DFT results

Within DFT-r2SCAN, rhombohedral CuGaTe2 (space group R-3m, rhombohedral) is found to have a basal-plane ρλ of 10.60 10⁻¹⁶ Ω m² and a ρλ figure of merit for c-axis transport of 10.64 10⁻¹⁶ Ω m².
tetragonal V2Zr (space group I4/mmm, tetragonal) was studied in DFT-PBEsol, where its basal-plane ρλ equals 6.366 10⁻¹⁶ Ω m² and its ρλ figure of merit for c-axis transport equals 11.13 10⁻¹⁶ Ω m².
tetragonal AlAuNb (space group I4mm, tetragonal) was studied in DFT-r2SCAN, where its basal-plane ρλ equals 10.24 10⁻¹⁶ Ω m², its ρλ figure of merit for c-axis transport equals 25.78 10⁻¹⁶ Ω m² and its energy relative to the P63/mmc phase equals -10.19 meV per atom.
rhombohedral C2SiV (space group R3m, rhombohedral) (on the lattice of MoSiC2) was studied in DFT-r2SCAN, where its basal-plane ρλ equals 17.11 10⁻¹⁶ Ω m² and its ρλ figure of merit for c-axis transport equals 12.64 10⁻¹⁶ Ω m².
Within BEEF-vdW, rhombohedral S2ScZn (space group R-3m, rhombohedral) is found to have a basal-plane ρλ of 23.98 10⁻¹⁶ Ω m² and a ρλ figure of merit for c-axis transport of 14.61 10⁻¹⁶ Ω m².
Within DFT-PBEsol, tetragonal GaSrY (space group P4/nmm, tetragonal) is found to have a basal-plane ρλ of 30.26 10⁻¹⁶ Ω m², a ρλ figure of merit for c-axis transport of 71.67 10⁻¹⁶ Ω m², a Poisson's ratio (Voigt–Reuss–Hill average) of 0.283, a longitudinal wave velocity of the polycrystalline aggregate of 3.587 km s⁻¹, a polycrystalline shear wave velocity of 1.975 km s⁻¹ and a Debye temperature ΘD from the average sound velocity of 208.8 K.
tetragonal AgCuGe2Sr (space group I-4m2, tetragonal) was studied in DFT-PBEsol, where its basal-plane ρλ equals 16.40 10⁻¹⁶ Ω m², its ρλ figure of merit for c-axis transport equals 10.16 10⁻¹⁶ Ω m², its Poisson's ratio (Voigt–Reuss–Hill average) equals 0.284, its longitudinal wave velocity of the polycrystalline aggregate equals 4.331 km s⁻¹, its polycrystalline shear wave velocity equals 2.380 km s⁻¹ and its Debye temperature ΘD from the average sound velocity equals 293.6 K.
Within DFT-r2SCAN, tetragonal CuO (space group P4_2/mmc, tetragonal) is found to have a basal-plane ρλ of 16.23 10⁻¹⁶ Ω m² and a ρλ figure of merit for c-axis transport of 8.003 10⁻¹⁶ Ω m².
rhombohedral AlMgSr2 (space group R3m, rhombohedral) (on the lattice of Sr2MgZn) was studied in DFT-PBEsol, where its basal-plane ρλ equals 18.62 10⁻¹⁶ Ω m² and its ρλ figure of merit for c-axis transport equals 17.53 10⁻¹⁶ Ω m².
Within DFT-r2SCAN, bct In is found to have a basal-plane ρλ of 7.545 10⁻¹⁶ Ω m² and a ρλ figure of merit for c-axis transport of 7.115 10⁻¹⁶ Ω m².
Within DFT-r2SCAN, rhombohedral CNTaTi (space group R3m, rhombohedral) is found to have a basal-plane ρλ of 7.007 10⁻¹⁶ Ω m² and a ρλ figure of merit for c-axis transport of 13.76 10⁻¹⁶ Ω m².
Mo (-1.5% uniaxial strain along [001]) was studied in DFT-r2SCAN, where its basal-plane ρλ equals 6.235 10⁻¹⁶ Ω m², its ρλ figure of merit for c-axis transport equals 6.111 10⁻¹⁶ Ω m², its ΔE vs. the undeformed cell equals 4.644 meV per atom and its uniaxial stress (tension positive) equals -6.461 GPa.
Within DFT-r2SCAN, tetragonal LaNiZr2 (space group P4/mmm, tetragonal) is found to have a basal-plane ρλ of 13.78 10⁻¹⁶ Ω m² and a ρλ figure of merit for c-axis transport of 11.60 10⁻¹⁶ Ω m².
hexagonal Ir3Ni (space group P-6m2, hexagonal) was studied in DFT-PBEsol, where its basal-plane ρλ equals 5.392 10⁻¹⁶ Ω m² and its ρλ figure of merit for c-axis transport equals 4.705 10⁻¹⁶ Ω m².
tetragonal AlGe2In (space group P4/mmm, tetragonal) was studied in DFT-PBEsol, where its basal-plane ρλ equals 6.378 10⁻¹⁶ Ω m² and its ρλ figure of merit for c-axis transport equals 11.74 10⁻¹⁶ Ω m².
Within DFT-PBEsol, LuTiGa (space group P4/nmm) is found to have a basal-plane ρλ of 15.19 10⁻¹⁶ Ω m², a ρλ figure of merit for c-axis transport of 20.59 10⁻¹⁶ Ω m², a Poisson's ratio (Voigt–Reuss–Hill average) of 0.290, a longitudinal wave velocity of the polycrystalline aggregate of 4.187 km s⁻¹, a polycrystalline shear wave velocity of 2.276 km s⁻¹ and a Debye temperature ΘD from the average sound velocity of 279.2 K.